formula & space group & method & volume [Å³/atom] \\
\hline
TiPtSi & P-62m & DFT (PBEsol) & 14.6 \\